According to MS2, the (10-11) face of Ga<sub>2</sub>Se<sub>3</sub> (gallium(III) selenide) (space group #167) (8.0 Å film) (remark: doubtful: it includes the strain energy of another functional's geometry) has a surface energy of -0.07 J/m2.

At the revPBE level, matlockite-type SrFBr (100) (4.2 Å film) (remark: doubtful: it includes the strain energy of another functional's geometry) shows a surface energy of 0.04 J/m2.

At the PBEsol level, the (110) face of TiN (titanium nitride) (10.5 Å film) (remark: doubtful: it includes the strain energy of another functional's geometry) shows a surface energy of 2.99 J/m2.

According to r2SCAN, the (010) surface of CoNiSi2 (space group Pmn21) (15.6 Å film) (remark: doubtful: it includes the strain energy of another functional's geometry) has a surface energy of 2.83 J/m2.

At the PET-OMat-S (machine-learned potential) level, B11 ZrAg (100) (space group #129) (3.4 Å film) shows a surface energy of 1.48 J/m2.

According to PBE, Ag1 Sr1 Zn2 (110) (space group #123) (12.1 Å film) (remark: doubtful: it includes the strain energy of another functional's geometry) has a surface energy of 0.25 J/m2.

According to PBEsol, Al1 As1 B2 P2 (11-20) (space group #156) (8.3 Å film) has a surface energy of 0.79 J/m2.

At the optB88-vdW level, the (10-10) surface of LiSbTe2 (space group P-3m1) (7.4 Å film) shows a surface energy of 0.36 J/m2.

At the r²SCAN+rVV10 level, the (001) surface of rutile GeO2 (space group P42/mnm) (8.7 Å film) (remark: doubtful: it includes the strain energy of another functional's geometry) shows a surface energy of 2.61 J/m2.

According to LDA, Hf1 Pt1 Si2 (010) (space group #26) (6.8 Å film) (remark: doubtful: it includes the strain energy of another functional's geometry) has a surface energy of 2.72 J/m2.

According to PBEsol, N2 Ta1 V1 (11-20) (space group #187) (8.5 Å film) has a surface energy of 3.30 J/m2.

At the PET-OMat-S (machine-learned potential) level, w-boron nitride (10-10) (6.6 Å film) shows a surface energy of -0.58 J/m2.

According to PBEsol, Ge1 O4 Ti1 (100) (space group #44) (5.6 Å film) has a surface energy of 0.16 J/m2.

At the PBEsol level, Ga1 In1 N2 (11-20) (space group #156) (5.0 Å film) shows a surface energy of 1.51 J/m2.

According to PBE, B2 YCu (110) (12.1 Å film) (remark: doubtful: it includes the strain energy of another functional's geometry) has a surface energy of 1.08 J/m2.

At the CHGNet 0.3.0 (machine-learned potential) level, the (001) face of LiFeO<sub>2</sub> (lithium iron(III) oxide) (space group #141) (4.1 Å film) shows a surface energy of 0.61 J/m2.